Q: What does r2SCAN meta-GGA give for diffusion of Si in bulk bcc Mo (remark: this method missed its lab check)?
A: The Q = E_f + Em (E_f = 0 if no defect must form) is 4.24 eV.

Task: estimate the RPBE on r²SCAN geometries result for substitutional Y solute on the Ru site at the (0001) growth fault (I1) in elemental ruthenium (space group P6₃/mmc, no. 194) (remark: not checked against measurements; the reference site may not be converged).
Answer: ΔE_seg (site adjacent to the fault plane, nearest position, negative = segregation favored) -0.611 eV

Task: estimate the RPA@PBEsol//r²SCAN+rVV10 result for acetic acid adsorbed on bare monoclinic ZrO2(-111) (molecular adsorption, coverage 0.75 nm⁻²) (remark: not checked against measurements; at best metastable, as a reacted form is lower in r2SCAN+rVV10).
Answer: E_ads (negative for stable adsorption) -1.44 eV

Q: What does rev-vdW-DF2 give for V6Si5 (space group Ibam)?
A: The ω_max (no LO–TO splitting) is 500 cm-1, the E_ZPE is 0.052 eV per atom and the phonon entropy at 298 K per mole of formula units is 236.6 J/(mol K).